{"compound": "ZrAgIn2", "space_group": "P4/mmm", "method": "HSE06 hybrid DFT", "minimum optical phonon frequency ω_min at the Γ point (imaginary modes negative) [cm^-1]": 86.84}
{"compound": "K2Ca2SbBi", "space_group": "P4mm", "method": "SevenNet-0 (machine-learned potential)", "enthalpy of formation [eV atom⁻¹]": -0.72}